Simulation summary

compound & symmetry & case & functional & remark & result & lab value \\
\hline
NaLiGa2Te4 & I-4 & - & DFT-PBE & - & formation energy -0.6 eV per atom & - \\
InAl2P3(010) surface & Imm2 & slab thickness = 11.9 Å & DFT-PBEsol & - & electron affinity 4.5 eV & - \\
In2Al3Ga3N2As6 & C2 & - & PET-OMAD-S (machine-learned potential) & - & volume 21 Å³ per atom & - \\
GeBrI & P3m1 & isolated sheet, layer number N = 1 & LDA+SOC & - & theoretical band gap 2.1 eV & - \\
tetragonal ZrOS & - & Li_i^0 defect, 24-atom supercell, referenced to the pure elements & SevenNet-l3i5 (machine-learned potential) & - & formation energy 1.0 eV & - \\
HfZrNbTe6 & Cm & isolated sheet, layer number N = 1 & PBE+D3(BJ) & - & mean distance to the nearest neighbour 2.842 Å; height between the outermost atoms 3.714 Å; lattice constant a 3.793 Å; lattice constant b 19.73 Å & - \\
tsumoite (BiTe) & - & Sb_Bi defect (site 3 of 3), 1/18 substitution & PBE+D3(BJ) & - & lattice constant a 4.410 Å; lattice constant c 23.81 Å; mean distance from the doped site to its 3 nearest neighbours 2.987 Å; change in volume per atom -0.308 % & - \\
HfZr2TiO8 & I-42m & - & DFT-PBEsol & - & density 6.858 g/cm³; mean distance to the nearest neighbour 1.979 Å; lattice constant a 5.014 Å; lattice constant c 10.34 Å; mean distance from Zr to its 4 nearest neighbours 2.050 Å; mean distance from Hf to its 4 nearest neighbours 2.173 Å & - \\
HgZnS2 & R3m & V_Hg^0 defect, 28-atom supercell, referenced to the pure elements & DFT-r2SCAN & - & formation energy 2.4 eV & - \\
Mg2SnSiP4 & I-4 & - & DFT-PBE & - & volume 23 Å³ per atom & - \\
ScAl3O6 & R3 & Zr_Sc defect, 1/4 substitution & mBJ & - & net spin moment of the cell 1 μB; largest spin moment on one atom 0.704 μB & - \\
Th4As3P & Im-3m & - & DFT-r2SCAN & - & elastic Debye temperature 219.5 K & - \\
rock-salt InP & - & In_P^0 defect, periodic cell with 32 atoms & DFT (LDA) & - & density of states within about 0.4 eV of the Fermi level 0.395 states/eV per atom & - \\
InAl2P2As & Imm2 & - & DFT-PBEsol & without LO-TO splitting & highest zone-center phonon 430 cm⁻¹ & - \\
ScCu2InO4 & P-3m1 & - & SevenNet-l3i5+D3(BJ) (machine-learned potential) & - & shear modulus (Hill average) 37.35 GPa; Young's modulus (Hill average) 102.6 GPa; elastic constant C11 173.6 GPa; elastic constant C12 78.72 GPa; elastic constant C13 106.9 GPa; elastic constant C33 372.9 GPa & - \\
B1 VC(001) surface & - & slab thickness = 10.3 Å & WC & - & work function 4.3 eV & VC (Fm-3m): work function = 3.85 eV (298 K) \\
BaBiO2Br(100) surface & I4mm & slab thickness = 8.1 Å & DFT-HSE06 & - & ionization energy 5.5 eV & - \\
InGaS2 & R3m & sheet, 2 layers & PBE0@PBE & doubtful & electron affinity 4.2 eV & - \\
Pd2Si & P31m & H_i^0 defect, periodic cell with 27 atoms & DFT-PBE & - & largest shift of a host atom 0.243 Å & - \\
Ge2SiN4 & Cc & neutral N interstitial, 28-atom cell, from the pure elements & DFT-PBE & - & formation energy 3.7 eV & - \\
SnGeSi4O12 & C222 & - & DFT-r2SCAN & - & formation energy -2.5 eV per atom & - \\
Al2NP(11-20) surface & R3m & slab thickness = 6.9 Å & DFT-HSE06 & - & electron affinity 3.6 eV & - \\
VAsO5 & Pmn21 & isolated sheet, layer number N = 1 & PBE+D3(BJ) & - & mean distance to the nearest neighbour 1.713 Å; height between the outermost atoms 5.790 Å; lattice constant a 3.710 Å; lattice constant b 10.06 Å & - \\
Si3CGe2 & P3m1 & - & WC & doubtful: it includes the strain energy of another functional's geometry & formation energy 0.4 eV per atom & - \\
KYOS & Pmm2 & V_K^0 defect, periodic cell with 32 atoms & DFT-PBEsol & - & theoretical widest gap near the Fermi level 1.272 eV; theoretical gap between filled and empty levels 0.365 eV & - \\
LaScY2O6 & Cm & - & DFT-PBEsol & - & mean distance from La to its 7 nearest neighbours 2.442 Å; mean distance from Sc to its 7 nearest neighbours 2.302 Å & - \\
SnPtS3Se & Pm & sheet, 1 layer & GLLB-SC & - & theoretical band gap 2.1 eV & - \\
ZrO2 & - & slab model of the (001) surface, ca. 14 Å thick & DFT-PBE & - & lattice constant a 4.032 Å; mean distance to the nearest neighbour 2.084 Å; height between the outermost atoms 11.80 Å & - \\
ZrTiSi2 & P21/m & - & revPBE & doubtful: it includes the strain energy of another functional's geometry & formation energy -0.8 eV per atom & - \\
ZnGaAlO4 & Imma & Li substituting for Zn, 1 in 4 & DFT-PBEsol & - & largest spin moment on one atom 0.101 μB & - \\
W2Mo2Te5SSe2 & Cm & Sb_Te defect (site 4 of 5), 1/10 substitution & r2SCAN+rVV10 & doubtful: the moment doesn't fit the electron count, so bands are partly filled on this k-mesh & net spin moment of the cell 0.864 μB; largest spin moment on one atom 0.113 μB & - \\
Ga6P5As & P3m1 & neutral P vacancy (site 2 of 5), 36-atom cell, from the pure elements & DFT-PBE & doubtful: it includes the strain energy of another functional's geometry & formation energy 2.8 eV & - \\